DFT results

| Crystal | Method | Shortest nearest-neighbor distance across the interface [Å] | Interfacial dipole [eV] |
|---|---|---|---|
| Ag (110) [Fm-3m] deposited on HfO2 (110) [Fm-3m] | r2SCAN+rVV10 | 2.38 | 0.720 |